Crystal, Symmetry, Functional, Spectral width of the transparent region above the lowest plasmon frequency [eV], Photon-energy span of the hyperbolic band [eV], CIELAB chroma, CIE 1976 lightness (L*), a* (CIE 1976 L*a*b*), CIE b*
Sc3S4, C2/m, r2SCAN+rVV10, 0.12, 0.00, 15, 51, -4, -14
Ba2O, P4/nmm, DFT (r2SCAN), 0.00, 0.35, 3, 67, 0.00, 3
Ca3CrS5, P6_3/mcm, DFT (r2SCAN), 0.00, 1.16, 6, 55, -4, -5
Sc2GeO2, I4/mmm, r2SCAN+rVV10, 0.06, 1.85, 41, 63, 40, 9
Zr7N8, P-1, r2SCAN+rVV10, 0.00, 0.00, 44, 68, 22, 39